DFT results

## NbFeNiRh intermetallic in Pmmm, no. 47
DFT-r2SCAN results
shortest Nb–Fe distance: 2.65 angstrom
shortest Ni–Rh distance: 2.65 angstrom

## barium rhodium antimonide (Ba2Rh2Sb) in C2/c, no. 15
r²SCAN+rVV10 results
Sb-site Vzz: -1.97 ×10²¹ V/m²
EFG asymmetry (Sb): 0.60
absolute value of eQV_zz/h at the antimony nucleus: 25.9 MHz
Sb NQR frequency ν_NQR (highest line): 7.32 MHz